{"compound": "In2PAs", "space_group": "P-4m2", "method": "LAK", "atomic volume [Å³/atom]": 28}
{"compound": "Mg6S2Se3Te", "space_group": "P3m1", "method": "PBE0+D3(BJ)", "calculated lowest direct bandgap [eV]": 3.150}
{"compound": "AlB2N3", "space_group": "Cm", "system": "pressurized to 2 GPa", "method": "rev-vdW-DF2", "atomic volume [Å³/atom]": 9}
{"compound": "Ta2NbWAl12", "space_group": "Pmmm", "system": "pressurized to 20 GPa", "method": "PBEsol", "maximum first-shell bond length around tungsten [Å]": 2.739, "volumetric change [%]": -10.71}